DFT results

With PBEsol + Landauer transport, we obtain for Mn at the fcc Cu Σ13(431)[1̄11] STGB (substituting for Cu, 1.02 solute atoms per nm²) (remark: the same calculation in r2SCAN missed its lab check on pure metals' clean boundaries; the functionals differ widely on the added resistance; what a magnetic solute adds depends strongly on the functional; may not be converged) a RA_↑ of 0.298 fΩ m² and a spin-down specific resistance of 0.382 fΩ m².